DFT results

At the DD-PBE0 on HSE06 geometries level, the Ti$_{\mathrm{Hf}}$–Si$_{\mathrm{Hf}}$ pair in ferroelectric orthorhombic HfO$_2$ (charge -3, spin 3/2, about C1 symmetry, nucleus: Si with 3 O at 1.67 to 1.70 Å, part of the defect, 3.24 Å from the atom with the most spin) (remark: a state with opposed spins is lower; the ground state is unsure; the electron may be partly the host's own) shows a site spin magnetisation (Voronoi-cell integration) of 0.603 electrons.